Simulation summary

r2SCAN+SOC gives the (0 1 0) Al2PdPt2Zr3Mg surface [Amm2] (6.2 Å thick layer) a workfunction of 3.68 eV.

B3PW91 gives Pd2MnO6 [P-31m] a magnetic moment per atom of 0.33 Bohr magnetons per atom.

GGA-PBEsol gives substitutional W on the Ti site (site 1 of 2) in MoTi4C5 [R-3m] (1-in-16 replacement) a D(E) averaged from about 0.4 eV below to about 0.4 eV above EF of 0.299 states/eV per atom.

HISS gives Sc3ZnAl3Ge2 [P-62m] a D(E) averaged from about 0.2 eV below to about 0.2 eV above EF of 0.338 states/eV per atom.

r²SCAN gives AlCu3Co2Ni6 [Immm] a magnetic moment per atom of 0.52 Bohr magnetons per atom.

GGA-PBEsol predicts that a (100) film of Sr2Ni3 (about 8 Å thick, with Ba for the outermost Sr) has a magnetic moment per atom of 0.13 Bohr magnetons per atom.

GGA-PBEsol predicts that AuBa2P [R-3m] has a ΔEf of -0.83 eV atom⁻¹.

r2SCAN+rVV10 predicts that substitutional Pb on the Ga site in L12 GaFe3 (1-in-8 replacement) has a ΔE_sub of 2.25 eV.